Ag4Au2Bi3 in C2/m was studied in r2SCAN, where its states at Fermi level with spin-orbit coupling equals 0.43 per eV per atom.
Cs3NaPb2F9 in P-3m1 was studied in r2SCAN, where its states at Fermi level with spin-orbit coupling equals 0.23 per eV per atom.